r²SCAN run on monoclinic CaI2O8 (space group P2, no. 3) finished: calculated band gap = 2.24 eV